{"compound": "TaRuO4", "space_group": "Cmmm, no. 65", "method": "HSE06", "remark": "doubtful", "calculated band gap [eV]": 0.5}
{"compound": "W5Ag", "space_group": "Cmmm, no. 65", "system": "(001) biaxial strain, ε = -2%", "method": "r2SCAN", "DOS within ~0.2 eV of EF [states/eV per atom]": 0.681, "strain energy [meV/atom]": 20.29, "average in-plane normal stress (+ tensile, − compressive) [GPa]": -10.60}
{"compound": "BaGa2Te4", "space_group": "Cccm, no. 66", "method": "r2SCAN", "formation energy per atom [eV per atom]": -1.0}
{"compound": "Zr2N", "space_group": "I41/amd, no. 141", "method": "r2SCAN", "lowest zone-center optical phonon frequency (negative if imaginary) [cm^-1]": 159.8}